{"formula": "tetragonal ordered RuGe0.125Si0.875", "sg": "P4/mmm, No. 123", "case": "neutral silicon vacancy defect (site 4 of 5), supercell of 32 atoms", "xc": "MS-B86bl", "N(E) within ~0.4 eV of EF [states/eV per atom]": 0.272}